HSE06 run on Ge on Ga's site with added H near the interface of Al2O3 on cation-terminated In0.5Ga0.5As(001), 3.6 Å into the In0.5Ga0.5As from interface 1, the upper cation-terminated (001) face of In0.5Ga0.5As against Al2O3 (remark: one site in one model; shallow levels aren't counted; the passivant doesn't stay bonded at the defect; includes a wider rearrangement of the stack) finished: stable charge across the gap of In0.5Ga0.5As = 2 e